Computed values

LDA+SOC gives monoclinic ordered Mg0.25Cd0.5Hg0.25S0.25Se0.75 in Pm, no. 6 (remark: doubtful: it includes the strain energy of another functional's geometry) an energy of mixing ΔE_mix (reference states: Cd3HgSSe3 and Mg3HgSSe3, both in space group Amm2) of 0.247 meV/atom.